Within TASK, tetragonal rutile SnO<sub>2</sub> (-2.25% equibiaxial strain in (100)) is found to have a conduction-band effective mass of 0.27 m₀. When unstrained SnO2 (P42/mnm) is measured, the electron mass is 0.3 m_e (density-of-states).